The Al–Sn complex (Al$_\text{Hf}$–Sn$_\text{Hf}$) in m-hafnium oxide (most favourable atomic arrangement for each defect charge) was studied in DD-r²SCAN (remark: not checked against measurements), where its transition level (-/3-) above E$_{v}$ equals 5.14 eV, its pressure coefficient of the (-1/-3) transition level relative to the valence band maximum equals 55 meV/GPa and its pressure coefficient of the depth of the (-1/-3) charge transition level below the conduction band edge equals -47 meV/GPa.